{"formula": "orthorhombic CoNiSi₂", "sg": "No. 26", "case": "at 6 GPa", "xc": "DFT (LDA)", "calculated E_gap [eV]": 0.00}